rev-vdW-DF2 run on Sr2NiPt5Ga8 in #74, distant pair (remark: doubtful: it includes the strain energy of another functional's geometry) finished: interaction energy of the pair (negative for attraction) = -0.023 eV
HSE06 hybrid DFT run on Ta3Mo3S5NSe6, 2D slab, distant pair (remark: doubtful: it includes the strain energy of another functional's geometry) finished: interaction energy of the pair (negative for attraction) = -0.169 eV
DFT-LDA run on Mn3Ir2Pt10Ga in #99, middle pair (remark: doubtful: it includes the strain energy of another functional's geometry) finished: interaction energy of the pair (negative for attraction) = 0.122 eV
HSE03+SOC run on Ti4Si2CdSb5 in #5, dopants close together (remark: doubtful: it includes the strain energy of another functional's geometry) finished: interaction energy of the pair (negative for attraction) = 0.317 eV
HSE06 hybrid DFT run on Mg6La3Zn3AsP8 in #157, dopants close together (remark: doubtful: the cell, or its vacuum, may be too small for this result) finished: interaction energy of the pair (negative for attraction) = 0.014 eV
DFT-LDA run on Sr4CaB3PN5 in #123, dopants close together (remark: doubtful: it includes the strain energy of another functional's geometry) finished: interaction energy of the pair (negative for attraction) = 1.983 eV
HSE06+D3(BJ) run on Ru4SeCl9Br2 in #25, distant pair (remark: doubtful: it includes the strain energy of another functional's geometry) finished: interaction energy of the pair (negative for attraction) = 0.344 eV
vdW-DF3-opt1 run on Cs6Na2Pb7Sb in #1, distant pair (remark: doubtful: it includes the strain energy of another functional's geometry) finished: interaction energy of the pair (negative for attraction) = 0.112 eV
SCAN+rVV10 run on Al7SiP6As2 in P1, close pair (remark: doubtful: it includes the strain energy of another functional's geometry) finished: interaction energy of the pair (negative for attraction) = 0.024 eV
TM run on Pt4In7Fe in #227, distant pair (remark: doubtful: it includes the strain energy of another functional's geometry) finished: interaction energy of the pair (negative for attraction) = -0.110 eV
r2SCAN+D4 run on Bi6S11I in #1, middle pair (remark: doubtful: it includes the strain energy of another functional's geometry) finished: interaction energy of the pair (negative for attraction) = -1.032 eV
HSE06 hybrid DFT run on Ca7Mg2SN5 in #1, distant pair (remark: doubtful: the cells may differ in a second way, such as a distortion that only some of them made, so their differences needn't come from the stated change) finished: interaction energy of the pair (negative for attraction) = 0.115 eV
r2SCAN+SOC run on Zr5ScNbRh5 in #1, dopants close together (remark: doubtful: it includes the strain energy of another functional's geometry) finished: interaction energy of the pair (negative for attraction) = -0.119 eV
GGA-PBEsol run on In2Ta2CO7 in #1, distant pair (remark: doubtful: the reference from which the result counts may be unsound) finished: interaction energy of the pair (negative for attraction) = -1.459 eV
HISS run on PtAu5Sn6Sb6 in #146, dopants close together (remark: doubtful: it includes the strain energy of another functional's geometry) finished: interaction energy of the pair (negative for attraction) = 0.093 eV
r2SCAN meta-GGA run on Rh6Sn6SbS5 in #1, dopants close together finished: interaction energy of the pair (negative for attraction) = -0.278 eV
r2SCAN+D3(BJ) run on Hf9Se2S16 in R3m, far pair finished: interaction energy of the pair (negative for attraction) = -0.006 eV
HSE06 hybrid DFT run on Li18Th9As16Se2 in #160, distant pair (remark: doubtful: it includes the strain energy of another functional's geometry) finished: interaction energy of the pair (negative for attraction) = 0.051 eV
r2SCAN+SOC run on PdPt11Te6 in #1, distant pair (remark: doubtful: it includes the strain energy of another functional's geometry) finished: interaction energy of the pair (negative for attraction) = -0.009 eV
EAM (force field) run on AlPt13Pd2 in #38, dopants close together finished: interaction energy of the pair (negative for attraction) = -0.121 eV
TPSS run on Ta4ScV7 in Cmm2, close pair (remark: doubtful: it includes the strain energy of another functional's geometry) finished: interaction energy of the pair (negative for attraction) = -0.300 eV
r2SCAN+SOC run on Hf15B3C2N10 in #8, distant pair (remark: doubtful: it includes the strain energy of another functional's geometry) finished: interaction energy of the pair (negative for attraction) = 0.025 eV
r2SCAN meta-GGA run on Zn2Si33C35 in #146, distant pair finished: interaction energy of the pair (negative for attraction) = -0.214 eV
HSE06 hybrid DFT run on Ni7PdPt8 in #12, distant pair (remark: doubtful: it includes the strain energy of another functional's geometry) finished: interaction energy of the pair (negative for attraction) = -0.751 eV